Q: What does DD-PBE0 on HSE06 geometries give for Vac_Zn-Hᵢ in IGZO (InGaZnO₄) (P2/m, #10) (Ga and Zn ordered in rows, charge 0, spin 1/2, about C1 symmetry, nucleus: H with 1 O at 0.98 Å, part of the defect, 2.29 Å from the atom with the most spin) (remark: this charge is never the stable one)?
A: The isotropic hyperfine constant a of the ¹H nucleus is 0.08 MHz, the axial component b of the ¹H hyperfine tensor (with A∥ = a + 2b) is 5.05 MHz and the Voronoi atomic spin population ρ is -0.001 electrons.